GaN in the flat-layer P6_3/mmc-type hexagonal structure (planarity imposed), 50% of cation sites occupied by Sc (εxx = εyy = +1% referred to the wurtzite phase's (0001) plane, one SQS realization, Ga24Sc24N48) was studied in HSE06 on r2SCAN+rVV10 geometries (remark: not checked against measurements), where its energy above the wurtzite film equals 136.4 meV per formula unit.
ZnO in the flat-layer P6_3/mmc-type hexagonal structure (planarity imposed), 33.3% of cation sites occupied by Mg (εxx = εyy = +3% referred to the wurtzite phase's (0001) plane, one SQS realization, Zn32Mg16O48) was studied in r2SCAN+rVV10 (remark: not checked against measurements), where its energy above the wurtzite film equals 54.7 meV per formula unit.
layered hexagonal (held flat) Al0.75Sc0.25N with La on 8.33% of the cation sites (clamped to the wurtzite phase's (0001) plane at 0% biaxial strain, one quasi-random Al32Sc12La4N48 cell) was studied in HSE06 on r2SCAN+rVV10 geometries (remark: not checked against measurements), where its energy above the wurtzite film equals 336.9 meV per formula unit.
layered hexagonal (held flat) GaN with B on 4.17% of the cation sites (clamped to the wurtzite phase's (0001) plane at +2% biaxial strain, one quasi-random Ga46B2N48 cell) was studied in r²SCAN (remark: not checked against measurements), where its energy above the wurtzite film equals 452.8 meV per formula unit.
Within GGA-PBEsol, layered hexagonal (held flat) AlN with Lu on 16.7% of the cation sites (clamped to the wurtzite phase's (0001) plane at -2% biaxial strain, one quasi-random Al40Lu8N48 cell) (remark: not checked against measurements) is found to have an energy above the wurtzite film of 493.8 meV per formula unit.
Within HSE06 on r2SCAN+rVV10 geometries, Al0.75Sc0.25N in the flat-layer P6_3/mmc-type hexagonal structure (planarity imposed), 8.33% of cation sites occupied by Ga (εxx = εyy = 0% referred to the wurtzite phase's (0001) plane, one SQS realization, Al32Sc12Ga4N48) (remark: not checked against measurements) is found to have an energy above the wurtzite film of 306.9 meV per formula unit.
layered hexagonal (held flat) AlN with Y on 16.7% of the cation sites (clamped to the wurtzite phase's (0001) plane at 0% biaxial strain, one quasi-random Al40Y8N48 cell) was studied in DFT-LDA (remark: not checked against measurements), where its energy above the wurtzite film equals 364.3 meV per formula unit.
Within HSE06 on r2SCAN+rVV10 geometries, AlN in the flat-layer P6_3/mmc-type hexagonal structure (planarity imposed), 33.3% of cation sites occupied by Sc (εxx = εyy = +1% referred to the wurtzite phase's (0001) plane, one SQS realization, Al32Sc16N48) (remark: not checked against measurements) is found to have an energy above the wurtzite film of 166.0 meV per formula unit.